Calculated properties

r2SCAN+D3(BJ)-ATM run on Ge2H8NO2P (P21/c, no. 14) (remark: doubtful) finished: hole mass (harmonic mean over directions) = 4.134 m_e
r²SCAN run on MoCu2Se4 (I-42m, no. 121) finished: hole mass (harmonic mean over directions) = 0.734 m_e
rev-vdW-DF2 run on Xe (xenon) (Fm-3m, no. 225), at 4 GPa finished: hole mass (harmonic mean over directions) = 0.776 m_e
r2SCAN+rVV10 run on ReVMo2S8 (Imm2, no. 44), +1.2% biaxial strain in the (010) plane finished: hole mass (harmonic mean over directions) = 0.770 m_e